First-principles data

Within LAK + Landauer transport, H at the Σ5 (310)[001] symmetric tilt grain boundary in fcc Cu (interstitial, 4.95 solute atoms/nm²) (remark: the same calculation in r2SCAN missed its lab check on pure metals' clean boundaries; may not be converged) is found to have a specific resistance added to the clean boundary's of 0.123 fΩ m², a specific resistance of 0.280 fΩ m², a mean electron reflection probability of 24.2 % and a Landauer conductance per area of 0.8649 ×10¹⁵ S/m².
Al at the (11-24)[1-100] symmetric tilt grain boundary in hcp Ru (substituting for Ru, 1.55 solute atoms per nm²) was studied in PBEsol + Landauer transport (remark: the same calculation in r2SCAN missed its lab check on pure metals' clean boundaries; may not be converged), where its specific resistance added to the clean boundary's equals 0.063 fΩ m², its specific resistance equals 0.804 fΩ m², its mean electron reflection probability equals 58.5 % and its Landauer conductance per area equals 0.7278 ×10¹⁵ S/m².